Q: What does r2SCAN meta-GGA give for L12 Pt3In in Pm-3m?
A: The intrinsic resistivity at 300 K is 21.0 μΩ cm.

Task: estimate the r2SCAN meta-GGA result for SrLaPd₄In₂ in P-6m2.
Answer: intrinsic resistivity at 300 K 17.0 μΩ cm

Task: estimate the r2SCAN meta-GGA result for SrPdIn₂ in Cmcm.
Answer: intrinsic resistivity at 300 K 21.0 μΩ cm

Task: estimate the r2SCAN meta-GGA result for Sc₂MgRh₃ in P4/mmm.
Answer: intrinsic resistivity at 300 K 5.0 μΩ cm